Calculated properties

Q: What does HSE06+D3 give for C6H3F3 [#15] (at 1 GPa)?
A: The longest center-to-vertex distance in the H coordination polyhedron is 1.080 Å and the volume strain εV is -7.362 %.

Q: What does r2SCAN+D3(BJ) give for C4HN5 [#14] (+0.5% strain applied along the [100] axis)?
A: The longest center-to-vertex distance in the H coordination polyhedron is 1.023 Å.